{"compound": "CrCo₃", "system": "(0001)-oriented film, around 8 Å in thickness", "method": "GGA-PBEsol", "remark": "doubtful", "DOS within ~0.2 eV of E_F [states/eV per atom]": 1.009, "spin polarization ratio near the Fermi energy [%]": -74.28, "largest on-site spin moment [μB]": 1.917}
{"compound": "Y2NiZn", "space_group": "Fm-3m", "system": "(110) surface, 4.8 Å film", "method": "r²SCAN", "DOS within ~0.2 eV of E_F [states/eV per atom]": 0.966}
{"compound": "NbRh₂Al₃(110) surface", "space_group": "P4/mmm, tetragonal", "system": "slab thickness = 4.2 Å", "method": "MS-PBEl", "DOS within ~0.2 eV of E_F [states/eV per atom]": 0.427}
{"compound": "Hf₂VSe₃Te₃", "space_group": "Cm, monoclinic", "method": "r2SCAN+D3(BJ)", "DOS within ~0.2 eV of E_F [states/eV per atom]": 0.314, "spin polarization ratio near the Fermi energy [%]": 44.76, "largest on-site spin moment [μB]": 1.743}
{"compound": "SrCo₂PAs(100) surface", "space_group": "I4mm, tetragonal", "system": "slab thickness = 3.8 Å", "method": "GGA-PBEsol", "DOS within ~0.2 eV of E_F [states/eV per atom]": 0.948, "largest on-site spin moment [μB]": 0.756}
{"compound": "Ti₃Ru(010) surface", "space_group": "Cmcm, orthorhombic", "system": "slab thickness = 8.8 Å", "method": "HSE12s", "DOS within ~0.2 eV of E_F [states/eV per atom]": 0.651}
{"compound": "BaAl2Ge2", "space_group": "I4/mmm", "system": "(101) surface, 16.1 Å film", "method": "LDA", "DOS within ~0.2 eV of E_F [states/eV per atom]": 0.269}
{"compound": "AuSnAs", "space_group": "P3m1", "method": "r2SCAN+SOC", "DOS within ~0.2 eV of E_F [states/eV per atom]": 0.444, "average v_F [10⁵ m/s]": 9.407}
{"compound": "PtIn2", "space_group": "I4/mcm", "system": "(101) surface, 8.5 Å film", "method": "GGA-PBEsol", "DOS within ~0.2 eV of E_F [states/eV per atom]": 0.493}
{"compound": "W2Mo13", "space_group": "P-1", "system": "(001) surface, 12.8 Å film", "method": "GGA-PBEsol", "remark": "doubtful: a label or description may not fit the structure that was computed", "DOS within ~0.2 eV of E_F [states/eV per atom]": 0.723}
{"compound": "TaNb₄", "space_group": "I4/m, tetragonal", "method": "r²SCAN", "DOS within ~0.2 eV of E_F [states/eV per atom]": 1.417}
{"compound": "AuAgSb(110) surface", "space_group": "F4̄3m, cubic", "system": "slab thickness = 18.2 Å", "method": "GGA-PBEsol", "DOS within ~0.2 eV of E_F [states/eV per atom]": 0.378}
{"compound": "Hf₂CuZn₆", "space_group": "P3̄m1, trigonal", "method": "HSE12s", "DOS within ~0.2 eV of E_F [states/eV per atom]": 0.497}
{"compound": "Pd8Ag", "system": "(100) film, about 8 Å thick ({110} on the underlying cubic axes), with Au for the outermost Pd", "method": "LDA", "DOS within ~0.2 eV of E_F [states/eV per atom]": 1.028}
{"compound": "NdRh₂Ge₂(100) surface", "space_group": "I4/mmm, tetragonal", "system": "slab thickness = 8.2 Å", "method": "GGA-PBEsol", "remark": "doubtful", "DOS within ~0.2 eV of E_F [states/eV per atom]": 1.412, "spin polarization ratio near the Fermi energy [%]": 65.47}
{"compound": "Hf2Ni4ZnIn", "space_group": "P-3m1", "method": "optPBE-vdW", "DOS within ~0.2 eV of E_F [states/eV per atom]": 0.685}
{"compound": "VIrCoAl", "space_group": "F-43m", "system": "(110) surface, 8.3 Å film", "method": "GGA-PBEsol", "DOS within ~0.2 eV of E_F [states/eV per atom]": 0.777, "spin polarization ratio near the Fermi energy [%]": 18.27, "largest on-site spin moment [μB]": 0.787}
{"compound": "Ti₄VGa₅", "space_group": "P4/mmm, tetragonal", "method": "HSE", "DOS within ~0.2 eV of E_F [states/eV per atom]": 0.473}
{"compound": "Nb₆WRh(100) surface", "space_group": "I4/mmm, tetragonal", "system": "slab thickness = 6.8 Å", "method": "HSE12", "DOS within ~0.2 eV of E_F [states/eV per atom]": 0.731}
{"compound": "Ru₂Co₃Ni₂(010) surface", "space_group": "Cm, monoclinic", "system": "slab thickness = 8.9 Å", "method": "GGA-PBEsol", "remark": "doubtful", "DOS within ~0.2 eV of E_F [states/eV per atom]": 1.620, "spin polarization ratio near the Fermi energy [%]": -18.08, "largest on-site spin moment [μB]": 1.683}
{"compound": "NbRhAu(110) surface", "space_group": "I4mm, tetragonal", "system": "slab thickness = 9.5 Å", "method": "GGA-PBEsol", "DOS within ~0.2 eV of E_F [states/eV per atom]": 0.606}
{"compound": "Mn₂SSe₂", "space_group": "R3̄m, rhombohedral", "system": "freestanding sheet, 1-layer slab", "method": "HSE", "DOS within ~0.2 eV of E_F [states/eV per atom]": 0.240, "spin polarization ratio near the Fermi energy [%]": 100, "largest on-site spin moment [μB]": 4.237}
{"compound": "TiFeP", "space_group": "P6̄2m, hexagonal", "method": "HSE", "DOS within ~0.2 eV of E_F [states/eV per atom]": 0.400}
{"compound": "Sc₄Pt₂CuZn", "system": "(112̄0)-oriented film, roughly 9 Å in thickness, a {110} face of the cubic parent, outermost copper substituted with nickel", "method": "HSE", "DOS within ~0.2 eV of E_F [states/eV per atom]": 0.595}